DFT (PBEsol) gives monoclinic Ge2CO6 [No. 5] (-1.6% biaxial strain in the (001) plane) a volume of 10.9 Å³/atom.